Cl substituting for Al at the coincidence interface of Al-terminated θ-CuAl2(001) with TiN(001) (one solute atom per 0.72 nm², matched at 1:4 surface cells, rotated by 0°, TiN strained by 0.3% and 0.3%) was studied in DFT (r2SCAN) (remark: not checked against measurements; an idealized interface, with no sites tried inside the TiN), where its free-surface segregation energy from a substitutional site in bulk CuAl2 (negative if bound) (solute on the CuAl2 fracture surface) equals -3.22 eV.